Simulation summary

Task: estimate the harmonic transition-state theory on optB88-vdW//rev-vdW-DF2 result for the reaction Mo(PhEt)2* → Mo(PhEt)* + PhEt* on Mo(110) precovered with 4.6 H per nm² (1.75 nm² cell, PhEt: ethylbenzene) (remark: the same calculation in rev-vdW-DF2 missed its lab check on clean surfaces' barriers; the path may rise further; only an estimate, as no saddle converged; may be too fast, as any rise to the separated fragments isn't counted).
Answer: log10 of the rate constant of the forward reaction in s⁻¹ at 200 °C -0.8, log10 of the rate constant of the forward reaction in s⁻¹ at 300 °C 1.5 and log10 of the rate constant of the forward reaction in s⁻¹ at 400 °C 3.0

Q: What does harmonic transition-state theory on r2SCAN+rVV10//rev-vdW-DF2 give for the reaction dmap* → CH3N(CH2)CH2CH(CH3)O* + H* on Al/Cu-terminated θ-CuAl2(101) (dmap: 1-dimethylamino-2-propoxide) (remark: the same calculation in rev-vdW-DF2 missed its lab check on barriers)?
A: The log10 of the rate constant of the forward reaction in s⁻¹ at 200 °C is -1.4, the log10 of the rate constant of the forward reaction in s⁻¹ at 300 °C is 1.1 and the log10 of the rate constant of the forward reaction in s⁻¹ at 400 °C is 2.9.

Q: What does harmonic transition-state theory on RPBE//rev-vdW-DF2 give for the reaction CH2C(O)CHC(O)O* → CH2C(O)CHCO* + O* on Rh(100)?
A: The log10 of the rate constant of the forward reaction in s⁻¹ at 200 °C is 1.3, the log10 of the rate constant of the forward reaction in s⁻¹ at 300 °C is 3.4, the log10 of the rate constant of the forward reaction in s⁻¹ at 400 °C is 4.9 and the log₁₀(k_−1/s⁻¹), reverse step, per site with θ = 1 for each reacting adsorbate, T = 300 °C is 2.5.

Q: What does harmonic transition-state theory on RPBE//rev-vdW-DF2 give for H2* → 2 H* on acac-precovered Ru(10-15) (2.4 acac/nm²) (1.69 nm² cell, acac: acetylacetonate) (remark: it may split as it lands)?
A: The log10 of the rate constant of the forward reaction in s⁻¹ at 200 °C is 13.0, the log10 of the rate constant of the forward reaction in s⁻¹ at 300 °C is 13.1 and the log10 of the rate constant of the forward reaction in s⁻¹ at 400 °C is 13.1.

Q: What does harmonic transition-state theory on rev-vdW-DF2 give for the surface step Ir(acac)3* + H* → Ir(acac)2* + Hacac* on the iridium (100) surface (Hacac: acetylacetone (enol), acac: acetylacetonate) (remark: this method missed its lab check on barriers; only an estimate, as no saddle converged)?
A: The base-10 logarithm of the per-site forward rate constant in s⁻¹ at 200 °C and unit coverages is -11.2, the base-10 logarithm of the per-site forward rate constant in s⁻¹ at 300 °C and unit coverages is -6.8, the base-10 logarithm of the per-site forward rate constant in s⁻¹ at 400 °C and unit coverages is -3.7 and the log₁₀(k_−1/s⁻¹), reverse step, per site with θ = 1 for each reacting adsorbate, T = 300 °C is -25.3.

Task: estimate the harmonic transition-state theory on RPBE//rev-vdW-DF2 result for the dissociation of adsorbed CH3 into adsorbed CH2 and adsorbed H on the Si-terminated (011) surface of PtSi (b < a < c setting) precovered with 15.8 Si per nm² (cell cross-section 1.58 nm^2) (remark: the surface itself rearranges; the layer rearranges into a lower form than its reference; the barrier may be too high, as the path starts above the reactants' lowest state; the search may have missed a lower arrangement of the layer).
Answer: log10 of the rate constant of the forward reaction in s⁻¹ at 200 °C -10.8, log10 of the rate constant of the forward reaction in s⁻¹ at 300 °C -6.7 and log10 of the rate constant of the forward reaction in s⁻¹ at 400 °C -3.8

Q: What does harmonic transition-state theory on rev-vdW-DF2 give for the reaction Si3H8* → SiH3SiH2* + SiH3* on Ni/Si-terminated NiSi(111) precovered with 8.6 CO per nm² (1.16 nm² cell) (remark: this method missed its lab check on clean surfaces' barriers; the surface itself rearranges; the barrier may be too high, as the path starts above the reactants' lowest state; the layer rearranges into a higher form than its reference, and a lower one may exist)?
A: The log10 of the rate constant of the forward reaction in s⁻¹ at 200 °C is -24.1, the log10 of the rate constant of the forward reaction in s⁻¹ at 300 °C is -18.0 and the log10 of the rate constant of the forward reaction in s⁻¹ at 400 °C is -13.7.

Q: What does harmonic transition-state theory on r2SCAN+rVV10//rev-vdW-DF2 give for the reaction Zr(CH3O)(MeCp)(CH3)* → Zr(MeCp)(CH3)* + CH3O* on Si-terminated ZrSi2(021) (axes c < a < b) (remark: the same calculation in rev-vdW-DF2 missed its lab check on barriers)?
A: The log10 of the rate constant of the forward reaction in s⁻¹ at 200 °C is 4.9, the log10 of the rate constant of the forward reaction in s⁻¹ at 300 °C is 6.3, the log10 of the rate constant of the forward reaction in s⁻¹ at 400 °C is 7.3 and the log₁₀(k_−1/s⁻¹), reverse step, per site with θ = 1 for each reacting adsorbate, T = 300 °C is 3.2.